Calculated properties

monoclinic zirconia (P2_1/c, No. 14), substitutional Hf on the Zr site paired with a native O interstitial, charge -1, spin 1/2, about C1 symmetry, nucleus: O with 3 Zr at 2.05 to 2.16 Å, 2.51 Å from the atom with the most spin
functional: HSE06 hybrid DFT
remark: this charge is never the stable one; the sign means little, as η is near 1
quadrupole coupling eQVzz/h of ¹⁷O: 0.94 MHz
field-gradient asymmetry η: 0.98